Calculated properties

Sr2UP2O10 [C2/m] by MACE-MPA-0 (machine-learned potential) → frequency of the lowest Γ-point optical mode (negative values denote imaginary frequencies) -52.72 cm-1
intermetallic AgSnBi [Cm, No. 8] by PET-OMat-S (machine-learned potential) → frequency of the lowest Γ-point optical mode (negative values denote imaginary frequencies) 28.49 cm-1
SrNi2In2 [C2/m] by r²SCAN → frequency of the lowest Γ-point optical mode (negative values denote imaginary frequencies) 94.77 cm-1
intermetallic TaRu$_{6}$Al$_{5}$ [Cmmm, No. 65] by MACE-MPA-0 (machine-learned potential) → frequency of the lowest Γ-point optical mode (negative values denote imaginary frequencies) 113.0 cm-1
CrTi$_{3}$C$_{2}$N$_{2}$ [P3m1, No. 156] by MACE-MPA-0 (machine-learned potential) → frequency of the lowest Γ-point optical mode (negative values denote imaginary frequencies) 90.92 cm-1
Pd$_{4}$ZnO$_{8}$ (palladium zinc oxide) [R$\bar{3}$m, No. 166] by CHGNet 0.3.0 (machine-learned potential) → frequency of the lowest Γ-point optical mode (negative values denote imaginary frequencies) -213.3 cm-1
C$_{2}$H$_{6}$Br$_{5}$SeTa [Cmc2$_{1}$, No. 36], pressure: 2 GPa by r2SCAN+D3(BJ) → frequency of the lowest Γ-point optical mode (negative values denote imaginary frequencies) -25.82 cm-1
SnTe2 [P-3m1] by r2SCAN+D3(BJ) → frequency of the lowest Γ-point optical mode (negative values denote imaginary frequencies) 104.9 cm-1
intermetallic RhNi$_{4}$ [I4/mmm, No. 139] by SevenNet-l3i5 (machine-learned potential) → frequency of the lowest Γ-point optical mode (negative values denote imaginary frequencies) 97.00 cm-1
HfTiNi [Pnma] by HSE06 → frequency of the lowest Γ-point optical mode (negative values denote imaginary frequencies) 78.29 cm-1
Ni3AuS [Pm-3m] by SOGGA → frequency of the lowest Γ-point optical mode (negative values denote imaginary frequencies) -132.4 cm-1
CdSb$_{2}$ (cadmium antimonide) [Pa$\bar{3}$, No. 205] by PBEsol → frequency of the lowest Γ-point optical mode (negative values denote imaginary frequencies) 16.42 cm-1
C10H6S2 [P-1], at 4 GPa by r2SCAN+D3(BJ) → frequency of the lowest Γ-point optical mode (negative values denote imaginary frequencies) 59.18 cm-1
Ba$_{2}$SrMgS$_{4}$ (barium strontium magnesium sulfide) [P2/m, No. 10] by PET-MAD-S 1.6+D3(BJ) (machine-learned potential) → frequency of the lowest Γ-point optical mode (negative values denote imaginary frequencies) 31.42 cm-1
Co3Pt2Cu2 [C2/m] by MACE-MPA-0 (machine-learned potential) → frequency of the lowest Γ-point optical mode (negative values denote imaginary frequencies) 79.75 cm-1
FePbTeO$_{6}$ [P312, No. 149] by PET-OMat-S (machine-learned potential) (remark: doubtful: it relaxed to a cell whose proportions differ from the given one's by over 8%) → frequency of the lowest Γ-point optical mode (negative values denote imaginary frequencies) 98.97 cm-1
ZnHfN$_{2}$ (zinc hafnium nitride) [I4$_{1}$/amd, No. 141] by PET-MAD-S 1.6 (machine-learned potential) → frequency of the lowest Γ-point optical mode (negative values denote imaginary frequencies) -105.8 cm-1
Hf$_{9}$Cd$_{3}$CN$_{2}$ [P$\bar{3}$m1, No. 164] by SevenNet-0 (machine-learned potential) → frequency of the lowest Γ-point optical mode (negative values denote imaginary frequencies) 38.17 cm-1
Zr$_{3}$PtPdNiGa$_{3}$ [P$\bar{6}$2m, No. 189] by MACE-MPA-0 (machine-learned potential) → frequency of the lowest Γ-point optical mode (negative values denote imaginary frequencies) -50.76 cm-1
NbRhAuZn [I-4m2] by PET-OMat-S (machine-learned potential) → frequency of the lowest Γ-point optical mode (negative values denote imaginary frequencies) 105.3 cm-1
ZrAlNi6 [P4/mmm] by PBEsol → frequency of the lowest Γ-point optical mode (negative values denote imaginary frequencies) 137.6 cm-1
SrLaInO$_{4}$ (strontium lanthanum indium oxide) [I4mm, No. 107] by MACE-MPA-0 (machine-learned potential) → frequency of the lowest Γ-point optical mode (negative values denote imaginary frequencies) -103.7 cm-1
ordered Mg$_{0.5}$Cd$_{0.5}$MnTe$_{2}$ [R3m, No. 160] by MACE-MPA-0 (machine-learned potential) (remark: not the ground state) → frequency of the lowest Γ-point optical mode (negative values denote imaginary frequencies) 23.79 cm-1
CdGeO3 [R-3c], at 20 GPa by PBEsol → frequency of the lowest Γ-point optical mode (negative values denote imaginary frequencies) 96.38 cm-1, average high-frequency dielectric constant 4.706, directionally averaged long-wavelength refractive index 2.169
MnLi$_{2}$SiTe$_{4}$ [I$\bar{4}$2m, No. 121] by PBEsol → frequency of the lowest Γ-point optical mode (negative values denote imaginary frequencies) 40.84 cm-1
Ca$_{4}$NiS$_{6}$ (calcium nickel sulfide) [R$\bar{3}$c, No. 167] by PBEsol → frequency of the lowest Γ-point optical mode (negative values denote imaginary frequencies) 42.94 cm-1
intermetallic MgPd$_{6}$In [P4/mmm, No. 123] by HSE06 → frequency of the lowest Γ-point optical mode (negative values denote imaginary frequencies) 79.63 cm-1
Hg2Mg2S3Te [P4mm] by PET-OMat-S (machine-learned potential) → frequency of the lowest Γ-point optical mode (negative values denote imaginary frequencies) 21.16 cm-1
intermetallic Re$_{3}$Cr$_{2}$ [P4/mmm, No. 123] by PET-OMat-S (machine-learned potential) → frequency of the lowest Γ-point optical mode (negative values denote imaginary frequencies) -106.4 cm-1
PbZn$_{2}$O$_{3}$ (lead zinc oxide) [Immm, No. 71] by LDA → frequency of the lowest Γ-point optical mode (negative values denote imaginary frequencies) -114.3 cm-1
SrMgAg2In2 [P-3m1] by PET-OMat-S (machine-learned potential) → frequency of the lowest Γ-point optical mode (negative values denote imaginary frequencies) 40.92 cm-1
intermetallic PdAu$_{4}$ [Immm, No. 71] by PET-OMAD-S (machine-learned potential) → frequency of the lowest Γ-point optical mode (negative values denote imaginary frequencies) 56.34 cm-1